{"compound": "Li₂Ca₄O₅", "space_group": "P3̄m1", "method": "an optimally tuned hybrid (PBE-based)", "calculated lowest direct band gap minus fundamental band gap from the optimally tuned hybrid [eV]": 0.45, "tuned percentage of short-range HF exchange [%]": 28.7, "quadratic spread of the Wannier function used to tune the functional [Å²]": 1.16}